DFT results

(112̄0) HfN₃NbTi surface (space group P3m1), 9.3 Å thick film | r²SCAN | γ_surf 2.5 J/m2
UCuGe (space group P-6m2), (11-20) surface, 6.1 Å film | DFT-LDA | γ_surf 1.9 J/m2
Pd5AgSn3 (space group P63/mcm), (11-20) surface, 7.9 Å film | r²SCAN | γ_surf 1.2 J/m2
BaAsF (space group Cmcm), (001) surface, 6.5 Å film | DFT-LDA (remark: doubtful: it includes the strain energy of another functional's geometry) | γ_surf 0.6 J/m2
(001) Ni₈Sb surface (space group I4/mmm), 7.2 Å thick film | HSE (remark: doubtful: it includes the strain energy of another functional's geometry) | γ_surf 1.2 J/m2
KAuCl2 (space group C2/m), (100) surface, 4.1 Å film | WC (remark: doubtful: it includes the strain energy of another functional's geometry) | γ_surf 0.1 J/m2
(100) CuGaZr surface (space group Pnma), 6.5 Å thick film | HSE (remark: doubtful: it includes the strain energy of another functional's geometry) | γ_surf 2.1 J/m2
(010) F₄MnZn surface (space group P2₁/c), 9.6 Å thick film | GGA-PBEsol (remark: not the ground state) | γ_surf 0.5 J/m2
(010) Cu₄Pt₇ surface (space group P1̄), 9.2 Å thick film | r2SCAN+SOC (remark: doubtful: it includes the strain energy of another functional's geometry) | γ_surf 2.0 J/m2
Fe2Ir (space group Cmcm), (010) surface, 13.2 Å film | PET-OMat-S (machine-learned potential) (remark: not the ground state) | γ_surf 1.9 J/m2
Ba3Sr2Pt (space group Immm), (010) surface, 12.3 Å film | HSE (remark: doubtful: it includes the strain energy of another functional's geometry) | γ_surf 0.3 J/m2
(112̄0) AgCu₃Ni₂Sn₂ surface (space group R3̄m), 4.3 Å thick film | HSE (remark: doubtful: it includes the strain energy of another functional's geometry) | γ_surf 1.0 J/m2
(110) AgO₂Sr surface (space group C2/m), 8.6 Å thick film | r2SCAN+rVV10 | γ_surf 1.5 J/m2
Mo2CrRuN4 (space group P3m1), (11-20) surface, 5.6 Å film | HSE (remark: doubtful: it includes the strain energy of another functional's geometry) | γ_surf 2.1 J/m2
(110) Au₂Mg₃Zr surface (space group Pmc2₁), 12.1 Å thick film | r²SCAN (remark: doubtful: it includes the strain energy of another functional's geometry) | γ_surf 1.3 J/m2
NbRhNi (space group Amm2), (100) surface, 13.5 Å film | r2SCAN+rVV10 | γ_surf 2.8 J/m2